First-principles data

Crystal & Space group & Case & Theory & Remark & Result \\
\hline
Hf2NiCu3Al2 & P3m1 & Sc substituting for Hf (14-fold site), 1 in 8 & DFT-PBEsol & - & near-Fermi-level density of states (DOS, window half-width ≈ 0.4 eV) 0.452 states/eV per atom \\
Ti2MoAlC2 (titanium molybdenum aluminum carbide) & P63mc, no. 186 & - & N12 & - & near-Fermi-level density of states (DOS, window half-width ≈ 0.4 eV) 0.368 states/eV per atom \\
Ca-Pt-Zn compound Ca3Pt4Zn7 & P-1, no. 2 & La substitutional on Ca (La_{Ca}) (18-fold site), 1/6 substitution & DFT-PBEsol & - & near-Fermi-level density of states (DOS, window half-width ≈ 0.4 eV) 0.399 states/eV per atom \\
TaW3Mo4Ru4Pt4 & Immm & - & r²SCAN+SOC & - & near-Fermi-level density of states (DOS, window half-width ≈ 0.4 eV) 0.591 states/eV per atom \\
Zr4Ni7Ge6 (zirconium nickel germanide) & Im-3m, no. 229 & neutral vacancy on the Zr sublattice (V_{Zr}), calculated in a cell of 34 atoms & DFT-r2SCAN & - & near-Fermi-level density of states (DOS, window half-width ≈ 0.4 eV) 0.682 states/eV per atom \\
LaCoSi3 (lanthanum cobalt silicide) & I4mm, no. 107 & Sr substitutional on La (Sr_{La}), 1/5 substitution & TM & - & near-Fermi-level density of states (DOS, window half-width ≈ 0.4 eV) 0.357 states/eV per atom \\
triclinic CuWO4 & P-1, no. 2 & Ir substitutional on Cu (Ir_{Cu}), 1/4 substitution & SCAN+rVV10 & not the ground state & near-Fermi-level density of states (DOS, window half-width ≈ 0.4 eV) 0.206 states/eV per atom; spin polarization near E_F -87.33 %; total magnetic moment per cell 2 μ_B; largest on-site spin moment 0.578 μ_B \\
Pd-Ag compound Pd3Ag & Cmmm, no. 65 & - & DFT-HSE06 & - & near-Fermi-level density of states (DOS, window half-width ≈ 0.4 eV) 0.737 states/eV per atom \\
Sc-Ti-Ni-Al compound ScTiNi4Al2 & P4/mmm, no. 123 & Cd substitutional on Al (Cd_{Al}) (14-fold site), 1/8 substitution & DFT-PBEsol & - & near-Fermi-level density of states (DOS, window half-width ≈ 0.4 eV) 0.675 states/eV per atom \\
Hf2Co5B4 (hafnium cobalt boride) & Fmmm, no. 69 & Au substitutional on Co (Au_{Co}) (site 1 of 3), 1/15 substitution & DFT-r2SCAN & - & near-Fermi-level density of states (DOS, window half-width ≈ 0.4 eV) 0.491 states/eV per atom \\
Mo2V2STe7 & P3m1, no. 156 & Cr substitutional on vanadium (Cr_{V}) (6-fold site), 1/6 substitution & r²SCAN+rVV10 & - & near-Fermi-level density of states (DOS, window half-width ≈ 0.4 eV) 0.374 states/eV per atom; spin polarization near E_F 42.45 %; total magnetic moment per cell 7.063 μ_B; largest on-site spin moment 2.872 μ_B \\
La-Pt-Au compound La2Pt2Au & P4/mbm, no. 127 & neutral Au antisite on the La site (Au_{La}), calculated in a cell of 30 atoms & DFT-HSE06 & - & near-Fermi-level density of states (DOS, window half-width ≈ 0.4 eV) 0.392 states/eV per atom \\
BaPdN (barium palladium nitride) & P42/mmc, no. 131 & neutral H interstitial (H_{i}), calculated in a cell of 24 atoms & DFT-HSE06 & - & near-Fermi-level density of states (DOS, window half-width ≈ 0.4 eV) 0.350 states/eV per atom \\
Y2SiSe & P4/mmm, no. 123 & - & DFT-PBEsol & - & near-Fermi-level density of states (DOS, window half-width ≈ 0.4 eV) 0.265 states/eV per atom \\
Ca2Co4Ge3P & P4mm & neutral Ge-on-P antisite, 40-atom cell & GAM & - & near-Fermi-level density of states (DOS, window half-width ≈ 0.4 eV) 0.610 states/eV per atom; spin polarization near E_F 6.57 %; total magnetic moment per cell 2.952 μ_B; largest on-site spin moment 0.413 μ_B \\
Ba2AgGa4Ge3 & C222 & Li substituting for Ga (site 1 of 3), 1 in 12 & HISS & - & near-Fermi-level density of states (DOS, window half-width ≈ 0.4 eV) 0.242 states/eV per atom \\
Sc5CNCl7 & Cm & middle pair & HISS & - & near-Fermi-level density of states (DOS, window half-width ≈ 0.4 eV) 0.111 states/eV per atom \\
Fe-Pt-Ni compound FePt2Ni & P4/mmm, no. 123 & Ir substitutional on Ni (Ir_{Ni}), 1/8 substitution & DFT-PBEsol & - & near-Fermi-level density of states (DOS, window half-width ≈ 0.4 eV) 0.997 states/eV per atom; spin polarization near E_F -45.82 %; total magnetic moment per cell 36.35 μ_B; largest on-site spin moment 3.145 μ_B \\
Ba-Y-In compound BaYIn2 & P4/mmm, no. 123 & La substitutional on Ba (La_{Ba}), 1/8 substitution & DFT-PBEsol & - & near-Fermi-level density of states (DOS, window half-width ≈ 0.4 eV) 0.682 states/eV per atom \\
AlGe27C4 & Cm, no. 8 & - & HSE12s & - & near-Fermi-level density of states (DOS, window half-width ≈ 0.4 eV) 0.092 states/eV per atom \\
HfSnS2Te2 & Cm, no. 8 & neutral vacancy on the Sn sublattice (V_{Sn}) (next to 4 S and 2 Te), calculated in a cell of 36 atoms & SCAN+rVV10 & doubtful: a reported test of magnetic order or of stability may not show what is said of it & near-Fermi-level density of states (DOS, window half-width ≈ 0.4 eV) 0.127 states/eV per atom \\
YVO3 & Pnma & As substituting for O (4-fold site), 1 in 24 & DFT-PBEsol & - & near-Fermi-level density of states (DOS, window half-width ≈ 0.4 eV) 0.476 states/eV per atom; spin polarization near E_F 95.52 %; total magnetic moment per cell 15 μ_B; largest on-site spin moment 1.501 μ_B \\
HfWSi & Pnma & Ti substituting for Hf, 1 in 8 & optB88-vdW & - & near-Fermi-level density of states (DOS, window half-width ≈ 0.4 eV) 0.408 states/eV per atom \\
HfMoN (hafnium molybdenum nitride) & P3m1, no. 156 & P substitutional on N (P_{N}), 1/9 substitution & HSEsol & - & near-Fermi-level density of states (DOS, window half-width ≈ 0.4 eV) 0.295 states/eV per atom \\
MgNiSi (magnesium nickel silicide) & I4/mmm, no. 139 & Ge substitutional on Si (Ge_{Si}), 1/10 substitution & r²SCAN+rVV10+SOC & - & near-Fermi-level density of states (DOS, window half-width ≈ 0.4 eV) 0.495 states/eV per atom \\
Ta17RuC9 (tantalum ruthenium carbide) & R3m, no. 160 & - & SCAN+rVV10 & - & near-Fermi-level density of states (DOS, window half-width ≈ 0.4 eV) 0.325 states/eV per atom \\
3C-BaOsO3 & - & neutral vacancy on the Ba sublattice (V_{Ba}), calculated in a cell of 35 atoms & DFT-HSE06 & - & near-Fermi-level density of states (DOS, window half-width ≈ 0.4 eV) 0.126 states/eV per atom; spin polarization near E_F -97.34 %; largest on-site spin moment 1.283 μ_B \\
delafossite PdCoO2 & R-3m & - & HISS & - & near-Fermi-level density of states (DOS, window half-width ≈ 0.4 eV) 0.074 states/eV per atom \\
Y5Ge3 (yttrium germanide) & P63/mcm, no. 193 & Hf substitutional on Y (Hf_{Y}) (8-fold site), 1/20 substitution & DFT-PBEsol & - & near-Fermi-level density of states (DOS, window half-width ≈ 0.4 eV) 0.684 states/eV per atom \\
Ag-Cu-Al compound AgCu2Al2 & P4/mbm, no. 127 & - & DFT-r2SCAN & - & near-Fermi-level density of states (DOS, window half-width ≈ 0.4 eV) 0.236 states/eV per atom \\
Zr2CoNi9 & P4/mmm & neutral Co vacancy, 48-atom cell & DFT-PBEsol & - & near-Fermi-level density of states (DOS, window half-width ≈ 0.4 eV) 0.781 states/eV per atom; spin polarization near E_F -50.31 %; total magnetic moment per cell 14.04 μ_B; largest on-site spin moment 2.037 μ_B \\
B2 RuSi & - & Pt substitutional on Si (Pt_{Si}), 1/16 substitution & rMS-RPBEl & - & near-Fermi-level density of states (DOS, window half-width ≈ 0.4 eV) 0.235 states/eV per atom \\